Computed values

Within HSE06, monoclinic Co1 Te1 Y3 (P2₁/m) (remark: doubtful: it includes the strain energy of another functional's geometry) is found to have a formation energy of -0.59 eV/atom.
monoclinic C4 Nb3 Sc1 Y1 (Cm) was studied in MS1 (remark: doubtful: it includes the strain energy of another functional's geometry), where its formation energy equals -0.58 eV/atom.
CdP2 (Pna21) was studied in PBEsol, where its formation energy equals -0.11 eV/atom.
rhombohedral Ag2 Al7 Ca3 (R3̄m) was studied in r2SCAN+rVV10 (remark: doubtful: it includes the strain energy of another functional's geometry), where its formation energy equals -0.33 eV/atom.
Within LDA, rhombohedral Al7 Au2 Y3 (R3̄m) (remark: doubtful: it includes the strain energy of another functional's geometry) is found to have a formation energy of -0.64 eV/atom.
Within r²SCAN, tetragonal ordered Sn₀.₅Si₀.₂₅Ge₀.₂₅O₂ (I4̄m2) is found to have a formation energy of -2.02 eV/atom.
monoclinic Al6 Au3 Hf2 Ni2 Pt1 Zr4 (Cm) was studied in SevenNet-l3i5 (machine-learned potential), where its formation energy equals -0.72 eV/atom.
cubic Al1 Cu1 Pd1 Zn1 (F4̄3m) was studied in HSE06 (remark: doubtful: it includes the strain energy of another functional's geometry), where its formation energy equals -0.55 eV/atom.
InAl3As2Sb2 (Cmm2) was studied in LDA (remark: doubtful: it includes the strain energy of another functional's geometry), where its formation energy equals -0.23 eV/atom.
Within r2SCAN+D3(BJ)-ATM+SOC, monoclinic Al2 As2 Ga3 In1 Sb4 (C2) (remark: doubtful: it includes the strain energy of another functional's geometry) is found to have a formation energy of 0.05 eV/atom.
tetragonal Br2 K2 Na2 O1 (I4/mmm) was studied in MACE-MPA-0 (machine-learned potential), where its formation energy equals -1.50 eV/atom.
Within GAM, rhombohedral Au3 Bi2 Fr1 K2 (R3̄m) is found to have a formation energy of -0.31 eV/atom.
Within HSE06, Co3CuAl4 (P2/m) (remark: doubtful: it includes the strain energy of another functional's geometry) is found to have a formation energy of -0.24 eV/atom.
Within r²SCAN, Cu4Mg2SiGeSe3S5 (Cm) is found to have a formation energy of -0.72 eV/atom.
Within PBEsol, tetragonal Al3 Fe2 (I4/mmm) is found to have a formation energy of -0.36 eV/atom.
Within PET-OMAD-S (machine-learned potential), tetragonal Ag8 Rh1 (I4/mmm) is found to have a formation energy of 0.09 eV/atom.